Computed values

Crystal  Symmetry  System  Method  Remark  Result
B1 H5 Hg1  C2/c, No. 15  -  r2SCAN  -  E_form 0.2 eV per atom
Cl2 Hg1 Pb2 S2  C2/m, No. 12  +2% equibiaxial strain in (001)  PBEsol  doubtful: it relaxed to a cell whose proportions differ from the given one's by over 8%  average volume per atom 29 Å^3/atom
Co2 In1 Mn1 N1  P4/mmm, No. 123  under uniaxial strain of +1.6% in the [001] direction, other dimensions fixed  PBEsol  -  elastic strain energy 1.395 meV atom⁻¹; uniaxial stress σ (positive in tension) 3.478 GPa
Ti3VC2P2  P-3m1  -  HSEsol  -  average volume per atom 12 Å^3/atom